{"compound": "MgTa2O6 (magnesium ditantalate)", "space_group": "P-42_1m, tetragonal", "method": "PBEsol", "electron band mass [m_0]": 1.24}